LDA predicts that CrSiO3 [Pmma, #51] (moments aligned in the same direction) (remark: doubtful: it relaxed to a cell whose proportions differ from the given one's by over 8%) has a highest spin magnetic moment among all atomic sites of 3.590 μB.
r²SCAN+SOC gives Nb3TiC2Sn2 [P3m1, #156] an electronic density of states near the Fermi level (within about 0.2 eV) of 0.464 states/eV per atom.